Simulation summary

O_i in amorphous InGaZnO4, site forming a peroxide in charge state 0, one O bonded to two Zn (1.95 and 2.06 Å), the other to Ga (1.90 Å) and In (2.32 Å) / HISS (remark: a learned potential made the glass; not checked against measurements, and a related check on crystals missed; a single hole may be bound too weakly; one site in one model) / effective correlation energy U -1.97 eV
amorphous SiO2 with 4.1 OH per nm², C atom (in a molecule with no bond to the surface; bonded to 3 H and O; one of 3 alike) of intact adsorbed SiPh(OMe)3, coverage 0.69 per nm² / HSE06 ΔSCF on r2SCAN+rVV10 geometries (remark: not checked against measurements; one small patch, and a learned potential made the glass; the surface is metastable, as it has a lower form) / core-level C 1s binding-energy shift (relative to C bonded to 3 H and O in gaseous SiPh(OMe)3) 0.09 eV